Calculated properties

HfCs2IBr5 in I4mm / r2SCAN shifted to the HSE06 gap + spin-orbit coupling / refractive index perpendicular to the c axis at 589 nm 1.96 / real part of the refractive index for E ∥ c at 589 nm 2.00